Computed values

Crystal, Symmetry, Theory, Result
Tl3Np3PuSe8, R-3m, r2SCAN+rVV10, cell volume per atom 31.3 Å3/atom
NbRh2Pt6, P42/mnm, r2SCAN, average Bader volume per Nb atom 11.1 Å³; average Bader volume per Rh atom 13.9 Å³; average Bader volume per Pt atom 16.1 Å³
Ce₄Rh₁₂Si, Im3̄m, r2SCAN, L* 77; a* -2; colour coordinate b* -3; CIELAB chroma C* 4
H₃NO₆Ra₂, P6̄2m, r2SCAN + SOC, valence-band spin-splitting energy 0.00 meV; conduction band spin-splitting energy 0.00 meV